clean (110)-oriented GaAs surface, reaction Ga(C2H5)3(g) → Ga(C2H5)2* + C2H5* (dissociative adsorption; Ga(C2H5)2 goes to the As atom and C2H5 to the Ga atom) at two bonded surface atoms (bare Ga and bare As), 1.35 nm² simulation cell by r2SCAN+rVV10 → r(Ga-As), bond formed, in the product geometry 2.41 Å, r(C-Ga), bond formed, in the product geometry 1.99 Å